KBiSe2 (R3m), under an applied pressure of 6 GPa
functional: r²SCAN
remark: without LO-TO splitting
ω_max(Γ): 188 cm-1

Ca3LaFe4C4 (I4mm), (100) in-plane biaxial strain of -1.5%
functional: r2SCAN+SOC
cell volume per atom: 16 Å³/atom

MgBe2SeS2 (Cc), +1.2% uniaxial strain along [001]
functional: CHGNet 0.3.0+D3(BJ) (machine-learned potential)
remark: without LO-TO splitting
ω_max(Γ): 510 cm-1

HfZrCo2As2 (P-4m2)
functional: revPBE0
calculated minimum direct band gap: 2.553 eV